Computed values

body-centered cubic elemental magnesium
functional: GGA-PBEsol
density of states within about 0.2 eV of the Fermi level: 0.424 states/eV per atom
mean Fermi velocity: 11.27 10⁵ m/s
elastic constant C11: 35.45 GPa
elastic constant C12: 37.89 GPa
elastic constant C44: 32.01 GPa

ZrSiCSn (Pmn2_1, orthorhombic)
functional: GGA-PBEsol
calculated band gap: 0.00 eV

Pb4SeSTe2 (P4/mmm, tetragonal)
functional: GFN1-xTB (tight binding)
volume: 27.7 Å³ per atom

half-Heusler HfPtGe (F-43m, cubic)
functional: rSCAN
remark: without LO-TO splitting
highest zone-center phonon frequency: 182 cm⁻¹

Na3Y3Se5S (Cm), at 2 GPa
functional: PBE0@PBE
calculated smallest direct gap: 4.017 eV

ZrNbCN (P4mm, tetragonal), biaxially strained by +3% in the (001) plane, cell otherwise fixed
functional: PET-OMAD-S (machine-learned potential)
energy relative to the unstrained cell: 38.21 meV/atom
mean in-plane stress, positive in tension: 16.36 GPa

ordered Sn0.5Ge0.5Se, nanosheet, both in-plane lattice constants changed by +2.4%
functional: HSE
remark: doubtful
electron affinity: 3.57 eV

LiAgO (P-42m, tetragonal)
functional: SevenNet-0 (machine-learned potential)
bulk modulus: 49 GPa